First-principles data

We ran DFT-PBEsol on a S dopant on an As site (S_As) (site 1 of 3) in Ga7BAs4Sb4 (space group #38) (1 in 8) and found that its substitution energy E_sub is 0.1 eV. We ran DFT (r2SCAN) on a Ga dopant on a Pb site (Ga_Pb) (site 2 of 2) in lead selenide (Pb6Se5) (space group #12) (1 in 18) and found that its substitution energy E_sub is 0.6 eV. We ran r²SCAN+SOC on Cd substituting for In (site 1 of 2) in Y9In3O2 (space group P-3m1) (1 in 6) (remark: doubtful: it includes the strain energy of another functional's geometry) and found that its substitution energy E_sub is 0.7 eV. When a Mo dopant on a Fe site (Mo_Fe) in B2 iron monosilicide (1 in 16) is calculated with SevenNet-0 (machine-learned potential), the substitution energy E_sub is 0.6 eV. When a W dopant on a Hf site (W_Hf) (next to 2 C and 1 N) in Hf4CN (space group #65) (1 in 16) is calculated with DFT (r2SCAN), the substitution energy E_sub is 1.1 eV. We ran DFT (LDA) on an In dopant on a Si site (In_Si) (site 6 of 6) in Ge4Si3 (space group #44) (1 in 12) (remark: doubtful: it includes the strain energy of another functional's geometry) and found that its substitution energy E_sub is 0.7 eV. When a Cu dopant on an Ir site (Cu_Ir) in Cu3Au-type TiIr3 (1 in 24) is calculated with DFT-PBEsol, the substitution energy E_sub is 0.8 eV. When a Mo dopant on a Cr site (Mo_Cr) in La2CrAl3 intermetallic (space group #194) (1 in 6) is calculated with DFT (r2SCAN), the substitution energy E_sub is 0.2 eV. When a Nb dopant on a Hf site (Nb_Hf) in hafnium tungsten silicide (HfWSi) (space group #62) (1 in 8) is calculated with LAK (remark: doubtful: it includes the strain energy of another functional's geometry), the substitution energy E_sub is 0.6 eV. When a Cd dopant on a Ga site (Cd_Ga) (site 1 of 2) in Ag2Ga3Al6 intermetallic (space group #166) (1 in 12) is calculated with PET-OMat-S (machine-learned potential), the substitution energy E_sub is 0.4 eV. When P substituting for O in Cu6ZnO8 (space group I4/mmm) (1 in 16) is calculated with DFT-PBEsol, the substitution energy E_sub is 2.4 eV. We ran hybrid DFT (HSE06) on a Fe dopant on a vanadium site (Fe_V) in barium vanadium sulfide (Ba2VS4) (space group #139) (1 in 5) (remark: doubtful: it includes the strain energy of another functional's geometry) and found that its substitution energy E_sub is 1.4 eV. When a Si dopant on a Ga site (Si_Ga) in Ti2GaC MAX phase (1 in 8) is calculated with DFT-PBEsol, the substitution energy E_sub is -0.3 eV. We ran hybrid DFT (HSE06) on an I dopant on a Se site (I_Se) (5-fold site) in KZrSe2F (space group #11) (1 in 16) (remark: doubtful: it includes the strain energy of another functional's geometry) and found that its substitution energy E_sub is 0.7 eV. When Zn substituting for Cu in Ta2CuAl5 (space group P4/mmm) (1 in 4) is calculated with DFT (r2SCAN), the substitution energy E_sub is -0.7 eV. When a Sc dopant on a Ca site (Sc_Ca) in calcium niobium nickel arsenide (Ca2NbNi3As4) (space group #21) (1 in 6) is calculated with r²SCAN+SOC (remark: doubtful: it includes the strain energy of another functional's geometry), the substitution energy E_sub is 0.4 eV.